First-principles data

With HSE06, we obtain for TiSi$_{3}$C$_{4}$ [Cm, No. 8] a computed band gap of 2.6 eV.
With LDA, we obtain for Pb substituting for Ti (14-fold site) in Ti [P6/mmm] (1 in 36) (remark: doubtful: it includes the strain energy of another functional's geometry) a substitution energy of -0.4 eV.
With PBEsol+D3(BJ), we obtain for a Pb dopant on a Ga site (next to 1 As, 2 P and 1 Sb) in Ga$_{3}$PAsSb [Pmn2$_{1}$, No. 31] (1 of 12 replaced) (remark: doubtful: it includes the strain energy of another functional's geometry) a substitution energy of 1.7 eV.
Calculations on TaSeS [Cm] with rev-vdW-DF2 (remark: doubtful: it includes the strain energy of another functional's geometry) yield a formation energy of -1.0 eV per atom.
With HSEsol, we obtain for scheelite gadolinium orthoniobate a magnetic moment of 1.2 μB per atom.
With vdW-DF2, we obtain for ζ-Cu$_{10}$Sn$_{3}$ [P6$_{3}$/m, No. 176] (remark: doubtful: it includes the strain energy of another functional's geometry) a formation energy of 0.2 eV per atom.
Calculations on Mn substituting for Te (site 3 of 3) in α-As2Te3 [C2/m] (1 in 18) with r²SCAN+rVV10 (remark: doubtful: the moment doesn't fit the electron count, so bands are partly filled on this k-mesh) yield a net spin moment of the cell of 4 μB and a largest spin moment on one atom of 4.240 μB.
Calculations on a (101)-oriented surface of Zr$_{3}$PdZn$_{2}$ [P4/mmm, No. 123] (thickness t = 12.5 Å) with r2SCAN yield a mean distance to the nearest neighbour of 2.786 Å, a distance between the film's outermost nuclei of 12.23 Å and a shortest distance between two atoms of 2.715 Å.